{"formula": "orthorhombic LuVO3", "sg": "Pnma", "case": "element: V", "xc": "PBEsol+U+V (U and V by linear response)", "largest atomic magnetic moment from PBEsol+U+V [μ_B]": 1.53}
{"formula": "cubic Mn7O8", "sg": "Fm-3m", "case": "element: Mn", "xc": "PBEsol+U+V (U and V by linear response)", "largest atomic magnetic moment from PBEsol+U+V [μ_B]": 4.26}
{"formula": "orthorhombic K2NiBr3Cl", "sg": "Immm", "case": "element: Ni", "xc": "PBEsol+U+V (U and V by linear response)", "largest atomic magnetic moment from PBEsol+U+V [μ_B]": 1.60}
{"formula": "tetragonal Ni2O(SO4)", "sg": "I4_1/amd", "case": "element: Ni", "xc": "PBEsol+U+V (U and V by linear response)", "largest atomic magnetic moment from PBEsol+U+V [μ_B]": 1.69}
{"formula": "monoclinic KCuVF7", "sg": "C2/c", "case": "element: Cu", "xc": "PBEsol+U+V (U and V by linear response)", "largest atomic magnetic moment from PBEsol+U+V [μ_B]": 0.81}
{"formula": "orthorhombic LiCr2O4", "sg": "Pmc2_1", "case": "element: Cr", "xc": "PBEsol+U+V (U and V by linear response)", "largest atomic magnetic moment from PBEsol+U+V [μ_B]": 2.40}
{"formula": "triclinic Cr2VO5", "sg": "P-1", "case": "element: Cr", "xc": "PBEsol+U+V (U and V by linear response)", "largest atomic magnetic moment from PBEsol+U+V [μ_B]": 2.50}
{"formula": "3R-CuRhO2", "case": "element: Cu", "xc": "PBEsol+U+V (U and V by linear response)", "largest atomic magnetic moment from PBEsol+U+V [μ_B]": 0.00}
{"formula": "orthorhombic FeHfF6", "sg": "Immm", "xc": "PBEsol+U+V (U and V by linear response)", "largest atomic magnetic moment from PBEsol+U+V [μ_B]": 3.48}
{"formula": "monoclinic FeBrCl", "sg": "P2/m", "case": "element: Fe", "xc": "PBEsol+U+V (U and V by linear response)", "largest atomic magnetic moment from PBEsol+U+V [μ_B]": 3.62}
{"formula": "CrAs2O7", "sg": "P1", "case": "element: Cr", "xc": "PBEsol+U+V (U and V by linear response)", "largest atomic magnetic moment from PBEsol+U+V [μ_B]": 1.77}
{"formula": "Li5Al3V2O10", "sg": "C2/m", "case": "element: V", "xc": "PBEsol+U+V (U and V by linear response)", "largest atomic magnetic moment from PBEsol+U+V [μ_B]": 1.53}
{"formula": "tetragonal CrMoO4", "sg": "I4_1md", "case": "element: Cr", "xc": "PBEsol+U+V (U and V by linear response)", "largest atomic magnetic moment from PBEsol+U+V [μ_B]": 2.50}
{"formula": "triclinic copper(II) tungstate", "case": "element: Cu", "xc": "PBEsol+U+V (U and V by linear response)", "largest atomic magnetic moment from PBEsol+U+V [μ_B]": 0.76}
{"formula": "triclinic Fe9O10", "sg": "P-1", "case": "element: Fe", "xc": "PBEsol+U+V (U and V by linear response)", "largest atomic magnetic moment from PBEsol+U+V [μ_B]": 3.87}